{"formula": "monoclinic HfO₂", "sg": "P2₁/c", "case": "nearest-neighbor Zr_Hf–W_Hf pair, charge 0, spin 1, about C1 symmetry, nucleus: Hf with 7 O at 2.04 to 2.25 Å, 3.42 Å from the atom with the most spin", "xc": "HSE06", "remark": "hardly checked against measurements for such a metal; the isotropic part lacks core polarization", "¹⁷⁷Hf principal hyperfine coupling constant (smallest in magnitude) [MHz]": 7.95, "¹⁷⁷Hf A-tensor eigenvalue of intermediate magnitude [MHz]": 8.41, "largest-magnitude principal value of the ¹⁷⁷Hf hyperfine tensor [MHz]": 9.00}